{"formula": "ordered Al0.5In0.5N", "sg": "No. 115", "xc": "vdW-DF-cx", "energy of mixing from AlN and InN in the F-43m structure [meV/atom]": 56.29}